## F₆TaTl in #166
PBEsol results
remark: without LO-TO splitting
highest optical phonon frequency at Γ: 678 cm⁻¹

## AlMo₅ in #65
PET-MAD-S 1.6 (machine-learned potential) results
G_VRH: 79.18 GPa
modulus of elasticity (Hill average): 208.5 GPa
ν_VRH: 0.317
longitudinal sound velocity vl (polycrystalline): 5.703 km s⁻¹
transverse elastic wave velocity in the polycrystal: 2.953 km s⁻¹
θD from the mean sound velocity: 395.2 K

## CuAlSnSe4 in I-4, -2% biaxial strain in the (001) plane
HSE06 results
average volume per atom: 24.9 Å³ per atom

## Ir₂O₈RuV in #71
PBEsol results
remark: doubtful
formation energy from the elements: -1.32 eV/atom

## Ag2ICl in P4/mmm
r²SCAN results
average volume per atom: 25.3 Å³ per atom

## ordered Mg₀.₅Zn₀.₅PbAs₂ in #82
HISS results
CBM effective mass: 0.03 m_e

## Ag₂AuSe₄TiTl in #111
mBEEF results
hole effective mass (harmonic mean over directions): 0.565 m_e

## CuGaSn in #216
MS-B86bl results
mean density of states in a window of roughly ±0.2 eV centred on EF: 0.352 states/eV per atom
average band velocity magnitude at EF: 11.67 10⁵ m/s